Formula & Symmetry & System & Method & Remark & E$_{f}$ [eV] \\
\hline
SrCaSSe & R3m, no. 160 & neutral selenium vacancy, relative to the pure elements, supercell of 28 atoms & LDA & doubtful: it includes the strain energy of another functional's geometry & 4.77 \\
Sn2Si6C5Ge3 & Pm & neutral Ge vacancy (site 3 of 3), 32-atom cell, from the pure elements & HSE06 & doubtful: it includes the strain energy of another functional's geometry & 1.01 \\
Ta$_{4}$NiAl & P4/mcc, no. 124 & neutral tantalum vacancy, relative to the pure elements, supercell of 24 atoms & rev-vdW-DF2 & doubtful: it includes the strain energy of another functional's geometry & 3.56 \\
TiNbMoAl$_{5}$ & P4/mmm, no. 123 & neutral aluminum on the molybdenum site, relative to the pure elements, supercell of 32 atoms & BEEF-vdW & - & -0.81 \\
MoCr$_{4}$Ir & F-43m, no. 216 & neutral molybdenum on the iridium site, relative to the pure elements, supercell of 24 atoms & SCAN & doubtful: it includes the strain energy of another functional's geometry & 1.01 \\
V$_{8}$Zn & I4/mmm, no. 139 & neutral boron in an interstitial position, Zn-rich environment, 27 atoms per supercell & MACE-MPA-0 (machine-learned potential) & - & 0.82 \\
Ti$_{3}$Ru$_{4}$Al & Pmmm, no. 47 & neutral ruthenium on the aluminum site, relative to the pure elements, supercell of 32 atoms & r²SCAN & - & 2.66 \\
MgSe2 & R-3m & neutral Mg vacancy, 24-atom cell, Se-rich & HSE06 & doubtful: it includes the strain energy of another functional's geometry & 1.88 \\